HISS predicts that a Si vacancy with added H near the interface of nitrided SiO2 on 4H-SiC(11-20) (2.2 Å into the 4H-SiC from interface 1) (remark: one site in one model; the defect moves or rebonds away from this site; includes a wider rearrangement of the stack; a broken-symmetry spin state; not checked against measurements) has a dissociation energy for release of a free H atom, defect charge q = 0 in both initial and final states of 3.77 eV and a H binding energy relative to the gas-phase atom (positive when bound, EF midway between the VBM and CBM of 4H-SiC) of 3.70 eV.

HISS predicts that C on O's site with added H near the interface of amorphous Al2O3 on β-Ga2O3(-201) (0.8 Å into the β-Ga2O3 from interface 1) (remark: one site in one model; includes a wider rearrangement of the stack; the passivant doesn't stay bonded at the defect; an unsure charge correction; not checked against measurements) has a dissociation energy for release of a free H atom, defect charge q = +5 in both initial and final states of 3.55 eV.